- MnGe (space group P213), at 10 GPa: DFT-r2SCAN volume 13 Å³/atom
- SrAl₂S₄ (space group I422): DFT-PBEsol volume 23 Å³/atom
- Sc₄In₃N₇ (space group R3m), -1.5% uniaxial strain along [0001]: DFT-PBEsol lowest optical phonon at the zone centre (negative if imaginary) 68.48 cm⁻¹, mean electronic relative permittivity 9.790, long-wavelength refractive index (mean over directions) 3.129
- InGa₂Al₃P₆ (space group P3m1): DFT-PBEsol (remark: doubtful) mean electron effective mass 0.16 m_e
- Ce₂NBi (space group P4/nmm): MACE-MPA-0 (machine-learned potential) lowest optical phonon at the zone centre (negative if imaginary) 40.21 cm⁻¹
- Cu₂Al₂SeS₃ (space group C2): DFT-PBEsol volume 19 Å³/atom
- Sr6S5Te (space group C2/m): DFT-r2SCAN lowest optical phonon at the zone centre (negative if imaginary) 80.50 cm⁻¹
- In₄Ga₃AlAs₈ (space group P4̄m2): PET-OMat-S (machine-learned potential) lowest optical phonon at the zone centre (negative if imaginary) 33.49 cm⁻¹, mean lattice thermal conductivity at 300 K 13.71 W/(m K), lattice thermal conductivity across the c axis at 300 K 15.27 W/(m K), lattice thermal conductivity along the c axis at 300 K 10.59 W/(m K), mean lattice thermal conductivity at 300 K with a single isotope of each element 13.76 W/(m K)
- Cs2Na3H5 (space group C2/m): DFT-r2SCAN formation energy -0.2 eV/atom
- Zr₅Cr (space group Cmmm): DFT-r2SCAN density 6.414 g/cm³, mean distance to the nearest neighbour 2.935 Å, lattice constant a 4.918 Å, lattice constant b 15.14 Å, lattice constant c 3.533 Å, mean distance from the Zr site to its first shell of neighbours 3.231 Å
- SnPtS₂TeSe (space group C2/m), +1.2% uniaxial strain along [010]: rVV10 computed band gap 0.0 eV
- Th₂NBiO (space group P3m1): SevenNet-0 (machine-learned potential) bulk modulus 107 GPa
- TeBr3 (space group Cm), at 0.5 GPa: LC-ωPBE computed smallest direct gap 7.300 eV
- ZnPbP2 (space group I-42d): GAM bulk modulus 52 GPa
- Ca₄SeTe₃ (space group Cmmm): TPSSh computed band gap 2.2 eV
- TaNbCo2Ge2 (space group P-4m2): PBEsol+DMFT largest lasting moment of a d shell in the paramagnet 0.053 μB, largest instantaneous moment of a d shell 1.714 μB
- InGaAl₂N₄ (space group I4̄2m), +2.4% biaxial strain in the (001) plane: PET-OMat-S (machine-learned potential) energy relative to the unstrained cell 9.908 meV/atom, mean in-plane stress, positive in tension 5.255 GPa
- MoSTe (space group Cm): PET-OMat-S+D3(BJ) (machine-learned potential) volume 21 Å³/atom
- CsCl-type TiCo: DFT (LDA) density of states within about 0.2 eV of the Fermi level 1.327 states/eV per atom, mean Fermi velocity 3.258 10⁵ m/s, largest spin moment on one atom 0.000 μB
- KLu2NbO6 (space group C2/m): PBE0+SOC computed band gap 5.9 eV
- RbAg₂RhF₆ (space group R3̄): DFT-HSE06 computed smallest direct gap 4.009 eV
- CrRu₃ (space group Pm3̄m): MACE-MPA-0 (machine-learned potential) lowest optical phonon at the zone centre (negative if imaginary) 105.7 cm⁻¹
- Cs₂PbSe₂O₈ (space group R3̄m): DFT (LDA) (remark: doubtful: it includes the strain energy of another functional's geometry) formation energy -1.4 eV/atom
- Al3GaS6 (space group P1): DFT-PBEsol formation energy -1.0 eV/atom